- Ba6Ni3Sc2IrO18 in R-3m: r2SCAN+U ferromagnetic stabilization energy relative to the lowest competing magnetic order -36 meV per magnetic atom
- Mg2MnVO4 in Pmma: r2SCAN+U ferromagnetic stabilization energy relative to the lowest competing magnetic order -150 meV per magnetic atom
- triclinic copper iron hafnium oxide CuFeHf2O6 in P-1: r2SCAN+U ferromagnetic stabilization energy relative to the lowest competing magnetic order -6 meV per magnetic atom
- NaV2O4 in Cmcm: r2SCAN meta-GGA ferromagnetic stabilization energy relative to the lowest competing magnetic order -30 meV per magnetic atom
- Fe3CrO6 in Cm: r2SCAN+U ferromagnetic stabilization energy relative to the lowest competing magnetic order -190 meV per magnetic atom
- tetragonal CoCuFeS4Zn in I-4: r2SCAN+rVV10 ferromagnetic stabilization energy relative to the lowest competing magnetic order -280 meV per magnetic atom
- hexagonal niobium manganese beryllium germanide Nb6Mn6BeGe5 in P-62m: r2SCAN+rVV10 (remark: the magnetic order is undecided) ferromagnetic stabilization energy relative to the lowest competing magnetic order -3 meV per magnetic atom
- rhombohedral bismuth nickel titanium oxide BiNi2TiO6 in R3: r2SCAN+U+rVV10 ferromagnetic stabilization energy relative to the lowest competing magnetic order -11 meV per magnetic atom
- Cu3GaO3 in P1: r2SCAN meta-GGA ferromagnetic stabilization energy relative to the lowest competing magnetic order -34 meV per magnetic atom
- monoclinic Al6BeNaNi4O18 in P2_1/m: r2SCAN meta-GGA ferromagnetic stabilization energy relative to the lowest competing magnetic order -42.8 meV per magnetic atom
- CuCr4VS8 in F-43m: r2SCAN meta-GGA ferromagnetic stabilization energy relative to the lowest competing magnetic order 26 meV per magnetic atom
- orthorhombic CdGeMnO4 in Pnma: r2SCAN+U+rVV10 ferromagnetic stabilization energy relative to the lowest competing magnetic order -9 meV per magnetic atom
- Zn4CoMnGe3Te9 in Cm: r2SCAN meta-GGA ferromagnetic stabilization energy relative to the lowest competing magnetic order -85 meV per magnetic atom
- monoclinic Cu2O5S in C2/c: r2SCAN+U ferromagnetic stabilization energy relative to the lowest competing magnetic order -12 meV per magnetic atom
- monoclinic iron vanadium oxide FeVO4 in Cc: r2SCAN+U ferromagnetic stabilization energy relative to the lowest competing magnetic order -110 meV per magnetic atom
- CrTa8Nb7S8 in P4mm: r2SCAN+rVV10 ferromagnetic stabilization energy relative to the lowest competing magnetic order -18 meV per magnetic atom
- orthorhombic Mn5O12Si in Cmmm: r2SCAN+U ferromagnetic stabilization energy relative to the lowest competing magnetic order -29 meV per magnetic atom
- monoclinic iron gallium oxide Fe4Ga2O9 in C2/m: r2SCAN+U ferromagnetic stabilization energy relative to the lowest competing magnetic order -135 meV per magnetic atom
- monoclinic Mg3O20Si5V7 in C2/m: r2SCAN+U ferromagnetic stabilization energy relative to the lowest competing magnetic order -285 meV per magnetic atom
- tetragonal C5Ca2Co5LuY2 in P4_2/mmc: r2SCAN meta-GGA ferromagnetic stabilization energy relative to the lowest competing magnetic order -62 meV per magnetic atom
- tetragonal Mn-Rh-Al compound MnRhAl2 in P4/mmm: r2SCAN meta-GGA ferromagnetic stabilization energy relative to the lowest competing magnetic order 25 meV per magnetic atom
- cubic calcium copper oxide CaCu3O4 in Pm-3n: r2SCAN+U ferromagnetic stabilization energy relative to the lowest competing magnetic order -74 meV per magnetic atom
- orthorhombic yttrium silver nickel oxide Y2AgNiO5 in Immm: r2SCAN+U ferromagnetic stabilization energy relative to the lowest competing magnetic order -14 meV per magnetic atom
- cubic Fe-Sn compound Fe3Sn7 in Im-3m: r2SCAN meta-GGA ferromagnetic stabilization energy relative to the lowest competing magnetic order -25.4 meV per magnetic atom